Relaxed structures from a DFT study of interstitial O near the interface of monoclinic HfO2(001) on amorphous SiO2

They can include metastable forms and reference structures, such as a clean host or a free molecule. Learned potentials proposed many of the starting structures, and made any amorphous part.

A periodic cell (Hf50O179Si39, charge +1, net moment 1 μB), relaxed in r2SCAN:
268
Lattice="11.4649 0 0 0.1224 11.5557 0 0 0 26.6217" pbc="T T T"
O 0.531 4.055 0.04
O 10.496 1.822 0.101
O 2.891 8.621 0.069
O 7.937 8.845 0.118
O 3.452 11.303 0.1
O 1.181 6.709 0.199
O 6.121 4.149 0.288
O 2.775 2.272 0.512
O 9.642 5.279 0.54
O 0.596 9.288 0.482
O 7.464 0.259 0.596
Hf 5.697 11.405 0.64
O 5.502 7 0.717
Hf 3.593 6.766 0.889
Hf 10.003 9.007 0.965
Hf 0.777 2.199 1.225
Hf 7.731 4.498 1.219
Hf 9.129 0.789 1.392
Hf 4.705 3.175 1.362
Hf 2.406 10.07 1.527
Hf 0.114 5.553 1.551
O 3.596 4.9 1.732
Hf 6.816 8.01 1.681
O 1.183 0.275 1.79
O 8.305 2.701 1.797
O 5.812 9.74 1.883
O 10.642 7.341 2.008
O 5.449 1.426 2.351
O 10.12 10.691 2.396
O 0.901 3.754 2.533
O 7.735 6.167 2.461
O 3.279 8.314 2.554
O 8.616 8.661 2.714
O 10.818 1.718 2.758
O 6.278 4.023 2.812
O 1.645 6.238 2.825
O 3.786 10.932 2.843
O 3.553 2.857 3.211
O 10.325 5.107 3.233
O 1.166 9.642 3.195
O 8.12 0.567 3.26
O 5.859 7.581 3.487
Hf 7.141 2.307 3.674
Hf 2.623 4.59 3.677
Hf 9.489 6.954 3.695
Hf 0.356 11.516 3.679
Hf 4.821 9.355 3.76
Hf 3.984 1.058 4.023
Hf 1.763 7.845 4.044
Hf 10.851 3.343 4.147
Hf 8.65 10.318 4.056
Hf 6.3 5.686 4.16
O 1.938 0.883 4.381
O 6.65 10.034 4.445
O 8.849 3.031 4.51
O 4.287 5.408 4.473
O 11.199 7.588 4.599
O 5.877 1.34 5.034
O 10.496 10.511 5.041
O 1.302 3.663 5.101
O 8.197 5.922 5.113
O 3.564 8.303 5.172
O 11.157 1.453 5.352
O 6.589 3.805 5.386
O 2.026 6.135 5.422
O 8.859 8.373 5.365
O 1.629 10.268 5.438
O 4.436 10.761 5.377
O 3.599 2.089 5.884
O 8.289 11.323 5.906
O 10.489 4.39 5.959
O 5.915 6.608 6.037
O 1.26 9.027 5.953
Hf 1.599 1.801 6.279
Hf 8.47 4.064 6.349
Hf 6.326 10.981 6.301
Hf 3.896 6.369 6.383
Hf 10.637 8.629 6.364
Hf 9.903 0.434 6.716
Hf 5.318 2.765 6.718
Hf 0.744 5.101 6.79
Hf 7.633 7.326 6.795
Hf 3.254 9.725 6.81
O 8.972 2.246 7.139
O 4.357 4.554 7.141
O 6.7 9.131 7.111
O 11.3 6.913 7.229
O 2.279 11.551 7.152
O 10.882 10.277 7.634
O 6.205 1.062 7.664
O 1.635 3.386 7.703
O 8.565 5.663 7.771
O 4.027 7.968 7.771
O 0.113 1.286 7.955
O 7.013 3.632 8.002
O 2.435 5.944 8.038
O 9.3 8.215 8.028
O 4.801 10.525 7.965
O 8.816 0.086 8.518
O 4.26 2.443 8.538
O 2.004 9.319 8.461
O 11.148 4.737 8.625
O 6.65 7.029 8.693
Hf 7.91 1.885 8.917
Hf 1.083 11.13 8.912
Hf 3.317 4.231 8.982
Hf 5.681 8.806 8.985
Hf 10.217 6.534 9.084
Hf 4.701 0.63 9.311
Hf 0.156 2.913 9.378
Hf 9.372 9.85 9.384
Hf 7.099 5.204 9.457
Hf 2.488 7.578 9.461
O 2.709 0.236 9.704
O 7.395 9.538 9.75
O 9.638 2.447 9.871
O 5.09 4.891 9.873
O 0.524 7.123 9.917
O 11.257 10.144 10.21
O 6.587 0.855 10.263
O 2.022 3.186 10.298
O 8.968 5.391 10.407
O 4.426 7.744 10.399
O 7.336 3.302 10.549
O 5.141 10.241 10.535
O 0.459 1.006 10.556
O 2.825 5.622 10.636
O 9.687 7.937 10.72
O 4.313 1.64 11.081
O 2.109 8.871 11.092
O 8.966 10.977 11.142
O 11.255 3.876 11.261
O 6.711 6.125 11.527
Hf 2.306 1.225 11.557
Hf 9.218 3.632 11.609
Hf 4.704 5.927 11.647
Hf 7.057 10.473 11.632
Hf 0.112 8.264 11.719
Hf 6.131 2.208 11.819
Hf 10.627 -0.001 11.854
Hf 3.853 9.484 11.919
Hf 1.556 4.607 12.042
Hf 8.409 7.036 12.4
O 7.534 8.773 12.388
O 3.03 11.162 12.373
O 5.006 3.865 12.507
O 1.468 6.901 12.57
O 10.995 9.845 12.711
O 9.64 1.674 12.807
O 7.215 0.68 12.891
O 2.538 2.905 12.854
O 4.006 7.726 13.01
O 7.608 3.084 13.065
O 9.358 4.945 13.099
O 5.46 10.516 13.101
O 0.702 0.673 13.154
O 10.484 7.081 13.168
O 3.282 5.408 13.279
O 4.773 1.599 13.617
Si 3.994 3.107 13.564
Si 2.713 6.902 13.604
Si 8.252 1.718 13.669
O 0.48 4.801 13.661
Si 10.589 5.598 13.953
Si 5.03 0.05 14.264
O 1.596 9.837 14.27
O 8.084 6.933 14.368
Si 0.839 11.308 14.481
O 10.787 11.054 15.048
O 3.87 3.52 15.073
O 2.288 7.417 15.079
O 3.927 11.023 15.098
O 8.209 1.683 15.288
O 6.144 0.253 15.4
O 10.407 5.402 15.548
Si 1.591 8.811 15.546
O 8.94 9.147 15.526
O 1.533 0.431 15.724
Si 8.231 7.689 15.773
O 11.5 8.658 15.934
Si 10.333 9.802 15.994
Si 6.892 1.394 16.252
Si 2.903 11.129 16.33
O 6 2.75 16.425
O 6.766 7.853 16.409
Si 4.608 3.596 16.499
O 2.418 9.61 16.701
O 4.792 5.174 16.766
O 9.058 6.947 16.983
Si 10.27 5.884 17.088
O 3.545 2.986 17.539
O 10.216 10.352 17.49
O 3.434 0.332 17.581
O 0.183 6.586 17.564
O 7.204 0.796 17.718
O 4.579 7.724 17.663
Si 6.093 8.325 17.784
Si 4.22 6.158 17.928
O 6.339 9.911 17.854
O 2.643 5.986 18.116
O 10.02 4.724 18.235
Si 3.092 1.702 18.393
O 1.516 1.71 18.708
Si 7.037 11.085 18.722
Si 1.23 6.379 18.771
Si 10.068 10.595 19.068
O 6.676 7.705 19.181
O 5.005 5.665 19.252
O 8.473 10.696 19.383
O 10.751 0.38 19.453
O 1.377 7.735 19.618
O 3.991 1.74 19.717
Si 10.728 4.401 19.695
O 0.674 5.198 19.725
Si 0.392 1.479 19.858
O 10.766 9.38 19.889
O 5.938 11.365 19.872
O 11.027 2.849 19.983
Si 6.17 6.439 20.052
O 7.413 5.463 20.331
Si 0.747 8.929 20.477
O 1.826 10.15 20.453
Si 4.83 0.778 20.698
O 9.823 4.876 20.955
O 1.186 1.019 21.22
O 5.869 1.691 21.522
O 5.49 6.823 21.486
Si 8.349 5.009 21.567
Si 2.2 11.252 21.596
O 3.807 11.554 21.578
O 5.244 4.181 21.959
O 0.559 8.48 22.029
O 7.771 3.583 22.149
Si 6.269 2.991 22.364
Si 5.041 5.683 22.542
O 8.301 6.165 22.73
O 1.715 10.607 23.03
O 3.538 5.795 23.062
Si 0.756 9.317 23.396
O 6.062 2.481 23.901
O 5.981 5.8 23.86
Si 7.375 6.566 24.012
O 10.785 9.779 23.962
O 10.129 0.676 24.326
O 1.684 4.697 24.343
O 7.109 8.132 24.274
O 11.252 2.953 24.403
Si 3.207 5.158 24.52
O 8.284 10.384 24.492
O 3.527 1.399 24.58
O 1.345 8.368 24.572
O 10.677 5.462 24.758
Si 9.812 10.739 24.796
Si 4.798 2.415 24.88
O 4.103 3.862 24.923
Si 0.321 4.336 25.051
Si 11.096 1.584 25.197
Si 7.276 9.391 25.288
O 8.111 5.986 25.35
O 1.124 1.034 25.68
O 3.463 6.215 25.662
O 5.942 10.182 25.699
Si 9.664 6.186 25.78
Si 2.759 1.067 25.971
O 10.122 7.695 26.01
Si 1.389 8.186 26.169
O 5.209 1.813 26.355
O 9.977 10.749 26.419

A periodic cell (Hf50O179Si39), relaxed in r2SCAN:
268
Lattice="11.4649 0 0 0.1224 11.5557 0 0 0 26.6217" pbc="T T T"
O 10.502 1.825 0.104
O 0.538 4.062 0.051
O 2.883 8.604 0.063
O 7.944 8.849 0.126
O 3.463 11.308 0.072
O 1.157 6.711 0.174
O 6.121 4.15 0.296
O 0.579 9.312 0.36
O 2.777 2.281 0.504
O 9.646 5.27 0.545
O 7.45 0.276 0.593
Hf 5.687 11.403 0.66
O 5.467 7.006 0.767
Hf 3.556 6.767 0.947
Hf 10.029 9.01 0.961
Hf 0.781 2.208 1.235
Hf 7.734 4.494 1.226
Hf 9.119 0.79 1.395
Hf 4.703 3.176 1.379
Hf 2.4 10.061 1.5
Hf 0.133 5.569 1.574
O 3.592 4.888 1.745
Hf 6.823 8.005 1.69
O 1.208 0.294 1.772
O 8.311 2.701 1.805
O 5.837 9.742 1.891
O 10.627 7.334 1.99
O 5.446 1.425 2.353
O 10.093 10.695 2.385
O 0.905 3.763 2.543
O 7.742 6.159 2.459
O 3.294 8.355 2.569
O 8.62 8.658 2.726
O 10.834 1.699 2.763
O 6.281 4.017 2.817
O 1.678 6.291 2.809
O 3.792 10.933 2.818
O 1.052 9.593 2.972
O 3.533 2.851 3.225
O 8.114 0.563 3.267
O 10.347 5.113 3.253
O 5.889 7.584 3.504
Hf 0.373 11.456 3.645
Hf 7.139 2.301 3.685
Hf 2.61 4.619 3.695
Hf 9.494 6.957 3.701
Hf 4.824 9.35 3.768
Hf 3.97 1.049 4.022
Hf 1.759 7.954 4.093
Hf 8.653 10.312 4.066
Hf 10.861 3.323 4.155
Hf 6.307 5.683 4.168
O 1.933 0.793 4.403
O 8.852 3.026 4.509
O 4.308 5.389 4.471
O 6.656 10.034 4.454
O 11.198 7.631 4.569
O 5.87 1.327 5.032
O 10.52 10.501 5.039
O 1.302 3.634 5.101
O 8.21 5.915 5.115
O 3.659 8.225 5.18
O 1.729 9.896 5.25
O 11.155 1.444 5.358
O 6.595 3.787 5.387
O 2.035 6.081 5.396
O 8.876 8.367 5.377
O 4.425 10.748 5.37
O 3.594 2.065 5.887
O 8.293 11.31 5.915
O 10.493 4.367 5.968
O 5.934 6.575 6.056
O 1.351 8.758 6.119
Hf 1.597 1.742 6.29
Hf 8.474 4.055 6.348
Hf 6.313 10.972 6.301
Hf 3.896 6.379 6.372
Hf 10.678 8.619 6.371
Hf 9.912 0.424 6.711
Hf 5.308 2.759 6.714
Hf 0.761 5.069 6.778
Hf 7.647 7.323 6.795
Hf 3.189 9.727 6.79
O 8.966 2.234 7.136
O 4.352 4.541 7.14
O 6.704 9.122 7.111
O 11.278 6.868 7.214
O 2.237 11.533 7.157
O 10.894 10.269 7.636
O 6.209 1.061 7.662
O 1.643 3.364 7.712
O 8.568 5.655 7.776
O 4.018 7.96 7.787
O 0.092 1.29 7.966
O 7.014 3.63 8.003
O 2.429 5.94 8.035
O 9.319 8.207 8.033
O 4.801 10.528 7.957
O 8.822 0.079 8.523
O 4.263 2.435 8.544
O 2.048 9.342 8.544
O 11.155 4.723 8.632
O 6.658 7.031 8.7
Hf 7.91 1.876 8.908
Hf 1.106 11.137 8.908
Hf 3.316 4.224 8.973
Hf 5.67 8.807 8.969
Hf 10.227 6.518 9.075
Hf 4.699 0.617 9.306
Hf 0.162 2.903 9.378
Hf 7.099 5.201 9.447
Hf 9.378 9.845 9.377
Hf 2.501 7.576 9.459
O 2.719 0.235 9.74
O 7.396 9.534 9.745
O 9.637 2.443 9.874
O 5.091 4.891 9.872
O 0.526 7.131 9.907
O 11.258 10.14 10.213
O 6.588 0.845 10.261
O 2.025 3.182 10.308
O 8.966 5.385 10.409
O 4.431 7.738 10.411
O 7.335 3.296 10.546
O 5.14 10.235 10.536
O 0.465 1.004 10.564
O 2.826 5.613 10.637
O 9.687 7.923 10.73
O 4.321 1.636 11.09
O 2.109 8.857 11.127
O 8.968 10.967 11.146
O 11.255 3.877 11.266
O 6.713 6.119 11.531
Hf 2.315 1.214 11.562
Hf 9.219 3.628 11.6
Hf 4.707 5.926 11.638
Hf 7.058 10.463 11.622
Hf 0.115 8.258 11.714
Hf 6.135 2.202 11.81
Hf 10.753 11.542 11.844
Hf 3.848 9.484 11.923
Hf 1.559 4.598 12.038
Hf 8.414 7.029 12.386
O 7.537 8.764 12.388
O 3.045 11.164 12.41
O 5.014 3.86 12.509
O 1.463 6.883 12.571
O 11.003 9.839 12.718
O 9.644 1.664 12.807
O 7.215 0.674 12.89
O 2.542 2.901 12.86
O 4.001 7.733 13.025
O 7.612 3.079 13.063
O 9.359 4.939 13.098
O 5.47 10.505 13.107
O 0.701 0.668 13.155
O 10.487 7.076 13.178
O 3.289 5.406 13.28
O 4.778 1.595 13.628
Si 4 3.103 13.559
Si 2.71 6.896 13.6
Si 8.255 1.712 13.66
O 0.484 4.787 13.667
Si 10.593 5.588 13.947
Si 5.032 0.043 14.26
O 1.595 9.831 14.277
O 8.08 6.926 14.366
Si 0.838 11.303 14.476
O 10.786 11.054 15.049
O 3.874 3.52 15.07
O 2.276 7.407 15.079
O 3.936 11.014 15.107
O 8.209 1.68 15.284
O 6.144 0.247 15.403
O 10.404 5.39 15.547
Si 1.588 8.804 15.548
O 8.939 9.144 15.522
O 1.533 0.422 15.724
Si 8.231 7.684 15.764
O 11.498 8.663 15.951
Si 10.328 9.803 15.989
Si 6.894 1.392 16.244
Si 2.903 11.12 16.327
O 6.002 2.748 16.429
O 6.771 7.853 16.415
Si 4.609 3.592 16.494
O 2.42 9.601 16.704
O 4.793 5.17 16.771
O 9.06 6.947 16.98
Si 10.268 5.88 17.079
O 3.542 2.983 17.532
O 10.192 10.366 17.481
O 3.425 0.326 17.585
O 0.184 6.576 17.556
O 7.206 0.797 17.714
O 4.579 7.721 17.663
Si 6.093 8.326 17.786
Si 4.221 6.155 17.929
O 6.332 9.913 17.858
O 2.643 5.982 18.123
O 10.015 4.726 18.235
Si 3.085 1.701 18.385
O 1.508 1.715 18.699
Si 7.032 11.091 18.719
Si 1.227 6.378 18.767
Si 10.058 10.602 19.059
O 6.667 7.711 19.189
O 5.004 5.667 19.256
O 10.743 0.385 19.448
O 8.465 10.701 19.388
O 1.371 7.739 19.608
O 3.979 1.746 19.712
Si 10.721 4.405 19.695
O 0.667 5.203 19.727
Si 0.387 1.482 19.852
O 10.76 9.383 19.868
O 5.935 11.38 19.868
O 11.022 2.852 19.98
Si 6.162 6.446 20.062
O 7.408 5.475 20.338
O 1.819 10.155 20.437
Si 0.739 8.936 20.463
Si 4.823 0.789 20.695
O 9.816 4.877 20.955
O 1.183 1.021 21.211
O 5.855 1.707 21.518
O 5.477 6.83 21.492
O 3.68 -0.001 21.566
Si 8.344 5.017 21.574
Si 2.196 11.252 21.586
O 5.231 4.194 21.968
O 0.538 8.491 22.012
O 7.76 3.591 22.147
Si 6.256 3.002 22.371
Si 5.034 5.694 22.56
O 8.304 6.173 22.733
O 1.717 10.601 23.015
O 3.539 5.824 23.093
Si 0.759 9.31 23.388
O 6.063 2.484 23.903
O 5.99 5.804 23.862
Si 7.383 6.57 24.026
O 10.804 9.781 23.979
O 10.136 0.678 24.322
O 7.114 8.133 24.286
O 11.258 2.957 24.41
O 1.689 4.701 24.352
Si 3.207 5.171 24.549
O 1.377 8.334 24.522
O 8.294 10.377 24.483
O 3.528 1.418 24.572
O 10.676 5.459 24.761
Si 9.818 10.744 24.802
Si 4.801 2.424 24.89
O 4.117 3.875 24.914
Si 0.326 4.34 25.065
Si 11.101 1.587 25.203
Si 7.284 9.397 25.301
O 8.113 5.972 25.354
O 1.13 1.032 25.665
O 3.46 6.207 25.706
O 5.949 10.186 25.704
Si 9.667 6.179 25.791
Si 2.762 1.076 25.965
O 10.102 7.695 25.996
Si 1.391 8.177 26.128
O 5.207 1.821 26.359
O 9.958 10.768 26.422

A periodic cell (Hf50O179Si39, charge -1, net moment 1 μB), relaxed in r2SCAN:
268
Lattice="11.4649 0 0 0.1224 11.5557 0 0 0 26.6217" pbc="T T T"
O 10.53 1.824 0.118
O 0.56 4.059 0.072
O 2.897 8.636 0.066
O 7.96 8.845 0.111
O 3.492 11.312 0.093
O 1.187 6.714 0.194
O 6.193 4.18 0.285
O 2.808 2.279 0.535
O 9.674 5.293 0.529
O 0.606 9.293 0.49
O 7.502 0.259 0.601
O 5.49 7.025 0.739
Hf 5.731 11.419 0.66
Hf 3.582 6.794 0.956
Hf 10.024 9.011 0.99
Hf 7.793 4.498 1.242
Hf 0.804 2.191 1.268
Hf 9.17 0.779 1.425
Hf 4.76 3.223 1.374
Hf 2.424 10.075 1.54
Hf 0.16 5.563 1.598
O 3.626 4.909 1.717
Hf 6.835 8.011 1.687
O 1.19 0.261 1.761
O 8.342 2.689 1.8
O 5.855 9.757 1.875
O 10.649 7.339 1.993
O 5.49 1.429 2.332
O 10.155 10.674 2.414
O 7.761 6.174 2.453
O 3.323 8.344 2.545
O 0.955 3.753 2.565
O 8.633 8.663 2.716
O 10.835 1.724 2.757
O 6.326 4.026 2.807
O 1.698 6.265 2.822
O 3.822 10.966 2.821
O 3.684 2.933 3.237
O 10.352 5.1 3.231
O 1.233 9.663 3.224
O 8.153 0.557 3.272
O 5.905 7.6 3.49
Hf 7.19 2.31 3.68
Hf 2.641 4.621 3.717
Hf 9.51 6.957 3.709
Hf 0.415 11.495 3.724
Hf 4.844 9.372 3.76
Hf 4.064 1.089 3.978
O 1.959 1.186 4.149
Hf 1.784 7.913 4.138
Hf 8.679 10.3 4.095
Hf 10.905 3.321 4.177
Hf 6.327 5.699 4.168
O 8.875 3.044 4.505
O 4.33 5.449 4.454
O 6.666 10.032 4.454
O 11.23 7.555 4.558
O 5.916 1.349 5.009
O 1.337 3.665 5.13
O 8.231 5.925 5.109
O 3.646 8.328 5.139
O 10.525 10.528 5.055
O 11.144 1.507 5.36
O 6.608 3.809 5.379
O 2.081 6.083 5.412
O 8.948 8.374 5.364
O 4.426 10.802 5.353
O 1.653 11.161 5.435
O 3.63 2.061 5.857
O 8.294 11.314 5.915
O 10.503 4.375 5.966
O 5.957 6.611 6.039
O 1.37 8.819 6.004
Hf 1.659 1.649 6.272
Hf 8.492 4.049 6.345
Hf 6.309 10.963 6.312
Hf 3.922 6.412 6.38
Hf 10.845 8.605 6.356
Hf 9.93 0.409 6.708
Hf 5.322 2.771 6.703
Hf 3.023 9.851 6.695
Hf 0.785 5.043 6.783
Hf 7.705 7.342 6.777
O 8.969 2.229 7.136
O 4.348 4.557 7.128
O 6.752 9.12 7.098
O 11.273 6.817 7.221
O 2.481 0.214 7.57
O 6.192 1.07 7.62
O 1.639 3.326 7.72
O 3.96 8.012 7.729
O 10.912 10.271 7.654
O 8.573 5.644 7.767
O 4.841 10.486 7.941
O 0.116 1.229 7.96
O 7.007 3.626 7.982
O 2.429 5.936 8.03
O 9.348 8.191 8.031
O 8.797 0.061 8.498
O 4.257 2.437 8.544
O 1.982 9.362 8.471
O 11.158 4.697 8.634
O 6.642 7.012 8.657
Hf 7.869 1.849 8.884
Hf 5.647 8.795 8.925
Hf 3.292 4.21 8.961
Hf 1.112 11.141 8.974
Hf 10.222 6.502 9.058
Hf 4.546 0.574 9.257
Hf 9.355 9.83 9.345
Hf 0.155 2.881 9.368
Hf 7.086 5.199 9.416
Hf 2.471 7.599 9.395
O 7.383 9.495 9.736
O 5.076 4.885 9.845
O 9.625 2.415 9.861
O 0.506 7.145 9.888
O 2.833 11.507 10.052
O 6.489 0.827 10.194
O 11.219 10.134 10.23
O 2.016 3.146 10.319
O 4.38 7.704 10.33
O 8.943 5.369 10.394
O 7.315 3.269 10.509
O 5.135 10.192 10.527
O 0.459 1.002 10.582
O 2.787 5.596 10.601
O 9.665 7.905 10.728
O 4.255 1.608 11.086
O 2.052 8.904 11.08
O 8.924 10.984 11.111
O 11.245 3.87 11.255
O 6.692 6.14 11.498
Hf 9.197 3.619 11.567
Hf 4.68 5.964 11.565
Hf 7.024 10.444 11.594
Hf 2.276 1.202 11.655
Hf 6.087 2.186 11.747
Hf 11.541 8.275 11.691
Hf 10.697 11.538 11.829
Hf 3.744 9.616 11.88
Hf 1.55 4.602 12.014
Hf 8.393 7.029 12.365
O 7.557 8.775 12.401
O 4.984 3.849 12.451
O 1.433 6.911 12.53
O 10.947 9.848 12.727
O 3.061 11.245 12.663
O 7.182 0.685 12.835
O 9.61 1.669 12.785
O 2.523 2.929 12.896
O 7.568 3.089 13.017
O 3.94 7.858 12.96
O 9.356 4.92 13.081
O 5.46 10.508 13.085
O 0.636 0.664 13.167
O 3.311 5.483 13.214
O 10.46 7.078 13.174
Si 4.009 3.115 13.54
Si 2.699 6.957 13.533
O 4.747 1.6 13.648
Si 8.208 1.724 13.614
O 0.489 4.811 13.652
Si 10.582 5.586 13.923
Si 4.988 0.026 14.243
O 1.554 9.808 14.267
O 8.047 6.9 14.355
Si 0.81 11.282 14.475
O 3.94 3.632 15.025
O 2.269 7.397 15.042
O 10.778 11.031 15.098
O 8.186 1.691 15.241
O 3.973 10.941 15.173
O 6.135 0.244 15.36
O 10.393 5.378 15.527
Si 1.554 8.769 15.525
O 8.908 9.121 15.525
O 1.548 0.404 15.696
Si 8.198 7.658 15.748
O 11.463 8.6 15.913
Si 10.309 9.754 15.991
Si 6.884 1.379 16.204
Si 2.883 11.074 16.331
O 5.991 2.728 16.431
O 6.742 7.835 16.41
Si 4.61 3.589 16.477
O 2.357 9.568 16.703
O 4.81 5.143 16.853
O 9.023 6.914 16.967
Si 10.241 5.859 17.056
O 3.496 2.925 17.433
O 10.195 10.262 17.506
O 3.363 0.269 17.62
O 0.144 6.568 17.56
O 7.221 0.775 17.669
O 4.554 7.718 17.664
Si 6.069 8.32 17.776
O 6.312 9.906 17.848
Si 4.193 6.157 17.956
O 2.61 5.981 18.105
O 9.997 4.693 18.205
Si 3.05 1.685 18.351
O 1.476 1.735 18.683
Si 7.024 11.091 18.69
Si 1.194 6.363 18.759
Si 10.044 10.568 19.067
O 6.644 7.715 19.184
O 4.93 5.711 19.323
O 10.73 0.363 19.411
O 8.448 10.691 19.377
O 1.329 7.713 19.618
O 3.961 1.776 19.669
Si 10.696 4.381 19.668
O 0.651 5.165 19.702
Si 0.359 1.469 19.829
O 5.925 11.414 19.829
O 10.736 9.379 19.932
O 10.978 2.828 19.974
Si 6.137 6.466 20.078
O 7.377 5.475 20.316
O 1.811 10.132 20.432
Si 0.726 8.916 20.487
Si 4.805 0.819 20.653
O 9.794 4.881 20.917
O 1.159 1.003 21.184
O 3.666 0.017 21.52
O 5.827 1.74 21.483
Si 8.328 5.024 21.546
O 5.502 6.864 21.525
Si 2.187 11.245 21.566
O 5.236 4.224 21.974
O 0.57 8.47 22.04
O 7.755 3.595 22.123
Si 6.248 3.016 22.356
Si 5.051 5.719 22.583
O 8.302 6.188 22.694
O 1.729 10.604 23.004
O 3.554 5.838 23.108
Si 0.768 9.32 23.403
O 6.065 2.481 23.88
O 6.018 5.82 23.876
O 10.8 9.802 23.945
Si 7.412 6.596 24.008
O 10.163 0.69 24.338
O 7.138 8.16 24.257
O 11.274 2.967 24.429
O 1.728 4.675 24.372
O 8.313 10.401 24.491
O 3.548 1.434 24.596
Si 3.233 5.185 24.57
O 1.36 8.383 24.576
O 10.734 5.482 24.765
Si 9.839 10.755 24.811
Si 4.825 2.437 24.898
O 4.16 3.898 24.933
Si 0.358 4.342 25.089
Si 11.129 1.594 25.223
O 8.172 6.011 25.315
Si 7.303 9.411 25.296
O 1.16 1.038 25.671
O 3.474 6.244 25.7
O 5.97 10.205 25.69
Si 9.716 6.21 25.783
Si 2.789 1.083 25.994
O 10.156 7.724 25.992
Si 1.398 8.194 26.18
O 5.254 1.843 26.358
O 10.008 10.753 26.425
